Calculations on YRuAl3 (space group Pm-3m) with r2SCAN yield a reflectance (450 nm) of 47 %, a reflectance (550 nm) of 48 %, a reflectance (633 nm) of 49 % and a reflectance (650 nm) of 51 %.